According to Stillinger-Weber (force field), ordered Zn0.5Hg0.5S (P3m1, no. 156) has a lowest optical phonon at the zone centre (negative if imaginary) of 42.72 cm⁻¹.
At the PET-MAD-S 1.6 (machine-learned potential) level, ordered Ga0.5Al0.5O (R-3m, no. 166) (uniaxial ε_[1-100] = +2.4%, ε_⊥ = 0) shows a lowest optical phonon at the zone centre (negative if imaginary) of 137.6 cm⁻¹.
According to SevenNet-0 (machine-learned potential), AlGa5P2As4 (R3, no. 146) (uniaxial ε_[1-100] = +3.6%, ε_⊥ = 0) has a lowest optical phonon at the zone centre (negative if imaginary) of 75.36 cm⁻¹.
At the DFT (PBEsol) level, WFr2OCl5 (I4mm, no. 107) shows a lowest optical phonon at the zone centre (negative if imaginary) of 23.17 cm⁻¹.
At the r2SCAN meta-GGA level, Ga2InSb3 (I-4m2, no. 119) (at 3 GPa) shows a lowest optical phonon at the zone centre (negative if imaginary) of 45.81 cm⁻¹, a mean lattice thermal conductivity at 300 K of 13.96 W/(m K), a lattice thermal conductivity across the c axis at 300 K of 15.47 W/(m K) and a mean lattice thermal conductivity at 300 K with a single isotope of each element of 14.13 W/(m K).
According to HSE06 hybrid DFT, Cu2RhTi (P4/mmm, no. 123) has a lowest optical phonon at the zone centre (negative if imaginary) of 156.1 cm⁻¹.
According to GFN1-xTB (tight binding), Ge5C (P-6m2, no. 187) has a lowest optical phonon at the zone centre (negative if imaginary) of 33.75 cm⁻¹.
According to HSE06 hybrid DFT, Al5InAsSb5 (P3m1, no. 156) ((11-20)-plane biaxial strain: +3%, cell clamped out of plane) has a lowest optical phonon at the zone centre (negative if imaginary) of 33.40 cm⁻¹.